## monoclinic Cu<sub>2</sub>HgSSe<sub>3</sub>Sn [Cm, No. 8]
r2SCAN+rVV10 results
average volume per atom: 23.4 Å³/atom

## HfZr2O [C2/c]
DFT-r2SCAN results
average volume per atom: 17.7 Å³/atom

## ZrTa2Al4 [I4/mmm], (301) surface
DFT-r2SCAN results
E<sub>vac</sub> − E<sub>F</sub>: 3.95 eV

## Ti2FeIrSb2 [I-42d]
DFT-r2SCAN results
formation energy from the elements: -0.63 eV per atom

## hexagonal HfNTi<sub>2</sub>(10-12) surface [P6<sub>3</sub>/mmc, No. 194]
DFT-r2SCAN results
surface energy γ: 2.08 J m⁻²

## monoclinic Hf<sub>2</sub>LiNa<sub>3</sub>S<sub>6</sub> [C2/m, No. 12], In dopant on a Hf site
the study of a defect (r2SCAN, against HSE06's band edges, with one trapped carrier's self-interaction removed) results
mid-gap defect formation energy in the most favourable chemical-potential limit: 0.29 eV

## rhombohedral CdGa<sub>10</sub>O<sub>16</sub>(0001) surface [R3m, No. 160]
DFT-r2SCAN results
surface energy γ: 0.86 J m⁻²

## rhombohedral InSnTe [R-3m, No. 166], start: HSE06
G₀W₀@HSE06 results
minimum direct G0W0 band gap (HSE06 starting point): 0.30 eV
E<sub>g</sub>^dir − E<sub>g</sub> (HSE06+G0W0): 0.00 eV